Calculated properties

With r2SCAN, we obtain for the complex formed by an Au substitutional and F in an interstitial position in Si (charge +2, Cs but nearly C3v symmetry, atom: the defect's F, with 1 Si as neighbours) an ωE (stiffest axis, all other atoms clamped) of 643 cm^-1, a ν̃_E (intermediate-stiffness axis, all other atoms fixed) of 117 cm^-1 and an Einstein wavenumber along the softest principal axis (all other atoms fixed) of 115 cm^-1.

With HSE06 at r2SCAN's lattice, we obtain for the complex formed by a N substitutional on O and a Ta substitutional on Zr in baddeleyite (ZrO2) (charge 0, at a 4-fold site of O, C1 symmetry, atom: the defect's N, with 1 Ta, 3 Zr and 3 O as neighbours) an ωE (stiffest axis, all other atoms clamped) of 695 cm^-1.

With r2SCAN, we obtain for the complex formed by a N vacancy and H in an interstitial position in beta-Si3N4 (P63/m, No. 176) (charge -3, Cs symmetry, atom: the defect's H, with 1 Si as neighbours) an ωE (stiffest axis, all other atoms clamped) of 1746 cm^-1, a ν̃_E (intermediate-stiffness axis, all other atoms fixed) of 972 cm^-1 and an Einstein wavenumber along the softest principal axis (all other atoms fixed) of 778 cm^-1.

Calculations on a C substitutional on O in quartz (SiO2) (P3221, No. 154) (charge -1, C1 symmetry, atom: the defect's C, with 2 Si as neighbours) with PBEsol at r2SCAN's lattice yield an ωE (stiffest axis, all other atoms clamped) of 993 cm^-1.

With r2SCAN, we obtain for the complex formed by a C substitutional on Al and a C substitutional on O in α-Al2O3 (charge +3, C1 symmetry, atom: the defect's C with the longer distance to its nearest O, with 2 O, 1 C and 1 Al as neighbours) (remark: the structure may be metastable in r2SCAN) an ωE (stiffest axis, all other atoms clamped) of 986 cm^-1, a ν̃_E (intermediate-stiffness axis, all other atoms fixed) of 819 cm^-1 and an Einstein wavenumber along the softest principal axis (all other atoms fixed) of 681 cm^-1.

With PBEsol at r2SCAN's lattice, we obtain for the complex formed by a C substitutional on N and a C substitutional on N in sinoite (Si2N2O) (charge 0, C1 symmetry, atom: one of the defect's two C, with 3 Si as neighbours) an ωE (stiffest axis, all other atoms clamped) of 899 cm^-1.

With PBEsol at r2SCAN's lattice, we obtain for the complex formed by a Be substitutional on B and a C substitutional on N in BN (F-43m, No. 216) (charge 0, C3v symmetry, atom: the defect's C, with 3 B and 1 Be as neighbours) an ωE (stiffest axis, all other atoms clamped) of 958 cm^-1.

Calculations on the complex formed by a C self-interstitial and H in an interstitial position in 4H-SiC (4H polytype, charge +1, Cs symmetry, atom: the defect's C, with 1 H, 1 C and 2 Si as neighbours) with r2SCAN yield an ωE (stiffest axis, all other atoms clamped) of 1164 cm^-1, a ν̃_E (intermediate-stiffness axis, all other atoms fixed) of 924 cm^-1 and an Einstein wavenumber along the softest principal axis (all other atoms fixed) of 749 cm^-1.

With r2SCAN, we obtain for the complex formed by a C substitutional on O and a F substitutional on O in monoclinic HfO2 (P21/c, No. 14) (charge +2, at a 3-fold site of O, C1 symmetry, atom: the defect's C, with 1 O and 2 Hf as neighbours) an ωE (stiffest axis, all other atoms clamped) of 799 cm^-1, a ν̃_E (intermediate-stiffness axis, all other atoms fixed) of 513 cm^-1 and an Einstein wavenumber along the softest principal axis (all other atoms fixed) of 395 cm^-1.

Calculations on a Li substitutional on In in bixbyite In2O3 (charge -2, C2 symmetry, atom: the defect's Li, with 6 O as neighbours) with r2SCAN yield an ωE (stiffest axis, all other atoms clamped) of 316 cm^-1, a ν̃_E (intermediate-stiffness axis, all other atoms fixed) of 309 cm^-1 and an Einstein wavenumber along the softest principal axis (all other atoms fixed) of 239 cm^-1.

Calculations on the complex formed by a C substitutional on O and a C substitutional on O in monoclinic Ga2O3 (charge -2, at a 3-fold site of O, Ci but nearly C2h symmetry, atom: one of the defect's two C, with 1 C and 3 Ga as neighbours) with r2SCAN yield an ωE (stiffest axis, all other atoms clamped) of 787 cm^-1, a ν̃_E (intermediate-stiffness axis, all other atoms fixed) of 762 cm^-1 and an Einstein wavenumber along the softest principal axis (all other atoms fixed) of 727 cm^-1.

With r2SCAN, we obtain for the complex formed by an Al substitutional on Ga and a Si substitutional on Ga in InGaZnO4 (P2/m, No. 10) (Ga and Zn ordered in rows, charge +1, C1 but nearly Cs symmetry, atom: the defect's Si, with 4 O as neighbours) an ωE (stiffest axis, all other atoms clamped) of 661 cm^-1, a ν̃_E (intermediate-stiffness axis, all other atoms fixed) of 636 cm^-1 and an Einstein wavenumber along the softest principal axis (all other atoms fixed) of 546 cm^-1.

Calculations on the complex formed by a N substitutional on Se and a Nb substitutional on W in 2H-WSe2 (P63/mmc, No. 194) (2H polytype, at the measured lattice, charge 0, Cs symmetry, atom: the defect's N, with 2 W and 1 Nb as neighbours) with r2SCAN yield an ωE (stiffest axis, all other atoms clamped) of 597 cm^-1, a ν̃_E (intermediate-stiffness axis, all other atoms fixed) of 566 cm^-1 and an Einstein wavenumber along the softest principal axis (all other atoms fixed) of 551 cm^-1.

With r2SCAN, we obtain for the complex formed by an O substitutional on As and H in an interstitial position in AlAs (charge 0, Cs symmetry, atom: the defect's H, with 2 Al as neighbours) (remark: further local modes may be missing) an ωE (stiffest axis, all other atoms clamped) of 1604 cm^-1, a ν̃_E (intermediate-stiffness axis, all other atoms fixed) of 728 cm^-1 and an Einstein wavenumber along the softest principal axis (all other atoms fixed) of 608 cm^-1.

With r2SCAN, we obtain for the complex formed by a S substitutional on O and H in an interstitial position in ZnO (charge +1, Cs symmetry, atom: the defect's H, with 1 O as neighbours) (remark: further local modes may be missing) an ωE (stiffest axis, all other atoms clamped) of 3376 cm^-1, a ν̃_E (intermediate-stiffness axis, all other atoms fixed) of 850 cm^-1 and an Einstein wavenumber along the softest principal axis (all other atoms fixed) of 703 cm^-1.

With r2SCAN, we obtain for a Si substitutional on Hf in HfZrO4 (Pc, No. 7) (polar orthorhombic phase, Hf and Zr in alternate (001) planes, charge 0, C1 symmetry, atom: the defect's Si, with 4 O and 1 Zr as neighbours) (remark: the structure may be metastable in r2SCAN) an ωE (stiffest axis, all other atoms clamped) of 721 cm^-1, a ν̃_E (intermediate-stiffness axis, all other atoms fixed) of 657 cm^-1 and an Einstein wavenumber along the softest principal axis (all other atoms fixed) of 512 cm^-1.

With RPBE at r2SCAN's lattice, we obtain for the complex formed by a N substitutional and an O substitutional in C (Fd-3m, No. 227) (charge +1, C3v symmetry, atom: the defect's N, with 3 C as neighbours) an ωE (stiffest axis, all other atoms clamped) of 976 cm^-1.

With r2SCAN, we obtain for H in an interstitial position in zinc-blende SiGe (an ordered alloy, charge +1, C3v symmetry, atom: the defect's H, with 1 Si and 1 Ge as neighbours) an ωE (stiffest axis, all other atoms clamped) of 2049 cm^-1, a ν̃_E (intermediate-stiffness axis, all other atoms fixed) of 321 cm^-1 and an Einstein wavenumber along the softest principal axis (all other atoms fixed) of 317 cm^-1.

Calculations on the complex formed by a P substitutional on Si and a Hf vacancy in zircon-type HfSiO4 (charge -1, C1 symmetry, atom: the defect's O, with 1 O and 1 Si as neighbours) with r2SCAN (remark: further local modes may be missing) yield an ωE (stiffest axis, all other atoms clamped) of 728 cm^-1, a ν̃_E (intermediate-stiffness axis, all other atoms fixed) of 539 cm^-1 and an Einstein wavenumber along the softest principal axis (all other atoms fixed) of 306 cm^-1.